| Crystal | System | Method | Remark | F-Cl distance at the transition state (a bond that the reaction breaks) [Å] |
|---|---|---|---|---|
| bare m-ZrO₂(1̄11) | etch step ClF3(g) → ClF2 (on 1 O) + F (on 1 Zr) (ClF3 breaking its Cl-F bond), simulation cell of 1.33 nm² | r2SCAN+rVV10 | other bonds change too | 1.70 |